Computed values

Li2Sn5 [P4/mbm], (100) surface, 15.3 Å film; r²SCAN (remark: doubtful: it includes the strain energy of another functional's geometry); specific surface energy 0.5 J/m²
Pd₂LaSb₂(100) surface [P4/nmm], t_film = 4.6 Å; r²SCAN (remark: doubtful: it includes the strain energy of another functional's geometry); specific surface energy 0.7 J/m²
HfPtS2Se2 [Imm2]; BLYP (remark: doubtful: it includes the strain energy of another functional's geometry); heat of formation -0.8 eV per atom
Zn₃MgO₄ [Pm3̄m]; MACE-MPA-0+D3(BJ) (machine-learned potential); heat of formation -1.9 eV per atom
CoAl [R-3m], neutral Co-on-Al antisite, 32-atom cell, Co-rich; GGA-PBEsol; formation energy E_f 0.1 eV
PtFeSi₂(001) surface [P2₁], t_film = 14.1 Å; rev-vdW-DF2 (remark: doubtful); workfunction 5.1 eV
SiO2 [I41/amd], (100) surface, 7.1 Å film; PBE0@PBE; electron affinity 2.0 eV [experiment: SiO2 (amorphous): electron affinity 0.9 eV (300 K, approximate)]
HfSSe [P21/m], sheet, 1 layer; rev-vdW-DF2; valence band maximum below the vacuum level 6.1 eV